According to r²SCAN, 119Sn Mössbauer spectroscopy of orthorhombic AgInSnY (Pmmm) has a Sn IS vs. CaSnO3 or SnO2 of 2.12 mm/s, a quadrupolar splitting for Sn of -1.96 mm/s, a tin electric field gradient (V_zz) of 23.3 ×10²¹ V/m² and an EFG asymmetry (Sn) of 0.30.